Simulation summary

With MACE-MPA-0 (machine-learned potential), we obtain for MoAg (Cmmm) (uniaxial strain ∥ [100]: +2.4%, transverse dimensions constant) a lowest optical phonon frequency at Γ (imaginary shown as negative) of 81.35 1/cm. Calculations on a two-dimensional crystal of NbS2 (using the NbSe2 cell parameters) with AM05 yield a lowest optical phonon frequency at Γ (imaginary shown as negative) of 189.3 1/cm. With DFT (PBE), we obtain for BaSc4Si3 (P4/mmm) a lowest optical phonon frequency at Γ (imaginary shown as negative) of 92.08 1/cm. Calculations on ZrSiC2 (P3m1) (biaxially strained by -2% in the (0001) plane) with MACE-MPA-0 (machine-learned potential) yield a lowest optical phonon frequency at Γ (imaginary shown as negative) of -54.72 1/cm. With PET-MAD-S 1.6 (machine-learned potential), we obtain for stannite-type Cu2ZnSnSe4 (biaxially strained by +1% in the (100) plane) a lowest optical phonon frequency at Γ (imaginary shown as negative) of 60.14 1/cm. With Stillinger-Weber (force field), we obtain for Hg2SSe (P-4m2) (+1% uniaxial strain along [001]) a lowest optical phonon frequency at Γ (imaginary shown as negative) of 69.77 1/cm. Calculations on TiMoN2F4 (Amm2) with PET-MAD-S 1.6+D3(BJ) (machine-learned potential) yield a lowest optical phonon frequency at Γ (imaginary shown as negative) of 89.50 1/cm. With PET-OMAD-S (machine-learned potential), we obtain for Ag2GaAlS4 (I-4) a lowest optical phonon frequency at Γ (imaginary shown as negative) of 34.51 1/cm. Calculations on a two-dimensional crystal of WMoS2Se2 with Stillinger-Weber (force field) yield a lowest optical phonon frequency at Γ (imaginary shown as negative) of 126.9 1/cm. With PET-OMat-S (machine-learned potential), we obtain for La2ScTiO6 (P4/mmm) a lowest optical phonon frequency at Γ (imaginary shown as negative) of -116.1 1/cm. Calculations on SnSi5C6 (P3m1) (at 1.5 GPa) with DFT (PBEsol) yield a lowest optical phonon frequency at Γ (imaginary shown as negative) of 89.60 1/cm. Calculations on SbI3Cl8 (P-1) (ε_[100] = +0.5%, uniaxial) with PBE+D3(BJ) yield a lowest optical phonon frequency at Γ (imaginary shown as negative) of 37.28 1/cm. With MACE-MPA-0 (machine-learned potential), we obtain for AuAg2Sn (P-6m2) a lowest optical phonon frequency at Γ (imaginary shown as negative) of 40.86 1/cm. With DFT (PBEsol), we obtain for CaIn2P2 (P63/mmc) (on the lattice of SrIn2P2) a lowest optical phonon frequency at Γ (imaginary shown as negative) of 39.09 1/cm. With rigid-ion Morse (force field), we obtain for Ba2ZrTiO6 (P4mm) (ε_[100] = -2%, uniaxial) (remark: doubtful) a lowest optical phonon frequency at Γ (imaginary shown as negative) of 106.4 1/cm. Calculations on AlB2-type VB2 (P6/mmm) with revPBE yield a lowest optical phonon frequency at Γ (imaginary shown as negative) of 462.0 1/cm. With PET-OMAD-S (machine-learned potential), we obtain for Ti5Pt3Si8 (Pm) a lowest optical phonon frequency at Γ (imaginary shown as negative) of 52.74 1/cm. With optB88-vdW, we obtain for ordered In0.5Ga0.5N (R-3m) a lowest optical phonon frequency at Γ (imaginary shown as negative) of 95.16 1/cm. With rev-vdW-DF2, we obtain for YAl3 (Fm-3m) a lowest optical phonon frequency at Γ (imaginary shown as negative) of 143.0 1/cm. With DFT-LDA, we obtain for ordered InAs0.5Sb0.5 (P-4m2) a lowest optical phonon frequency at Γ (imaginary shown as negative) of 34.72 1/cm. With MACE-MPA-0 (machine-learned potential), we obtain for Na6Se5O (P3) (remark: doubtful) a lowest optical phonon frequency at Γ (imaginary shown as negative) of 40.26 1/cm. With PET-OMat-S (machine-learned potential), we obtain for Sr3Mn2O8 (R-3m) a lowest optical phonon frequency at Γ (imaginary shown as negative) of -69.74 1/cm. With SevenNet-l3i5 (machine-learned potential), we obtain for Y4O3S3 (P2/m) a lowest optical phonon frequency at Γ (imaginary shown as negative) of -144.2 1/cm. Calculations on AgGa2 (P4/mmm) with DFT (PBE) yield a lowest optical phonon frequency at Γ (imaginary shown as negative) of 43.37 1/cm. With vdW-DF-cx, we obtain for PdAs2 (I4/mmm) (biaxially strained by +2.4% in the (001) plane) a lowest optical phonon frequency at Γ (imaginary shown as negative) of 33.64 1/cm. With r2SCAN meta-GGA, we obtain for BaSb2O6 (P-31m) (+2.4% equibiaxial strain in (0001), other strain components zero) a lowest optical phonon frequency at Γ (imaginary shown as negative) of 81.89 1/cm. Calculations on RbLiTa2O6 (Fm-3m) with MACE-MPA-0+D3(BJ) (machine-learned potential) yield a lowest optical phonon frequency at Γ (imaginary shown as negative) of -232.2 1/cm. Calculations on Fe7Pt8Mn (Cmmm) with SevenNet-0 (machine-learned potential) yield a lowest optical phonon frequency at Γ (imaginary shown as negative) of -43.43 1/cm. With PBE+D3(BJ), we obtain for demicheleite-(I) (BiSI) (Pnma) (-1.5% uniaxial strain along [010]) a lowest optical phonon frequency at Γ (imaginary shown as negative) of 26.37 1/cm, a mean electronic dielectric constant ε∞ of 10.37 and a static refractive index n(0) averaged over directions of 3.220. With PET-OMat-S+D3(BJ) (machine-learned potential), we obtain for InGa3Se3S (P3m1) a lowest optical phonon frequency at Γ (imaginary shown as negative) of 22.65 1/cm. Calculations on β-PbO2 (P42/mnm) (+0.8% uniaxial strain along [110]) with PET-OMat-S (machine-learned potential) yield a lowest optical phonon frequency at Γ (imaginary shown as negative) of -39.26 1/cm. Calculations on monoclinic KO3Cl (P21/m) (+1.5% shear strain between [100] and [010]) with DFT (PBEsol) yield a lowest optical phonon frequency at Γ (imaginary shown as negative) of 51.92 1/cm, a mean electronic dielectric constant ε∞ of 2.313 and a static refractive index n(0) averaged over directions of 1.521. Experiment gives unstrained KO3Cl (monoclinic, P21/m) a refractive index of 1.409 (at 589 nm, lower of two listed indices).